Simulation summary

r2SCAN meta-GGA gives slip by 1/3[2-1-10] on (0001) in Hf (P63/mmc) (remark: not checked against measurements; the true top may lie between two points) a unstable stacking fault energy (also relaxed sideways) of 505 mJ/m² and a fraction of the slip at the energy's maximum (also relaxed sideways) of 0.33.

RPBE//rev-vdW-DF2 predicts that BCl3 adsorbed on Co(0001) (remark: the same calculation in rev-vdW-DF2 missed its lab check) has an adsorption energy (negative if bound) of 0.05 eV and a formation energy (against HCl(g), BH3(g) and H2(g)) of -2.08 eV.